{"formula": "Ca3SeTe2", "sg": "P-3m1, trigonal", "case": "on the lattice of Ca3STe2", "xc": "DFT (LDA)", "computed electronic band gap [eV]": 1.28}
{"formula": "La4N2O3", "sg": "C2/m", "xc": "SevenNet-l3i5 (machine-learned potential)", "mean atomic volume [Å^3/atom]": 19.2}
{"formula": "ordered Ba1.5Sr1.5PbSi0.5Ge1.5", "sg": "C2, monoclinic", "xc": "DFT-r2SCAN", "density [g/cm³]": 5.485, "average nearest-neighbor distance [angstrom]": 3.057, "a-axis lattice constant [angstrom]": 10.15, "b lattice parameter [angstrom]": 12.11, "c lattice constant [angstrom]": 6.709, "∠(a, c) of the conventional cell [degrees]": 101.3}
{"formula": "ordered Mg0.5Cd0.5CoNiIn", "sg": "P-4m2, tetragonal", "case": "at 2 GPa", "xc": "DFT-r2SCAN", "remark": "doubtful", "mean atomic volume [Å^3/atom]": 14.7}